First-principles data

## In-Ga-Zn oxide (amorphous, 2:1:2 metal atomic ratio), Zn atom (bonded to 5 O; 3.14 Å from the defect) at interstitial H (charge -1; as a hydroxyl; nearest metals Zn at 2.5 Å, In at 2.7 Å, Ga at 2.7 Å, Ga at 2.9 Å and Ga at 3.0 Å)
r2SCAN meta-GGA results
remark: not checked against measurements; a learned potential made the glass; it may ionize in a larger cell; metals trap two of the electrons, and in HSE06 such forms are almost never as stable as charge +1; includes a lasting rearrangement of the glass; without the cell's charged background, about 0.2 eV higher per unit of positive charge; with the core hole its sign may differ
ΔEB(Zn 1s, initial state) with respect to the pristine-film Zn average: 0.40 eV
Zn 1s binding energy shift in the initial-state approximation, relative to the same atom without the defect: 0.09 eV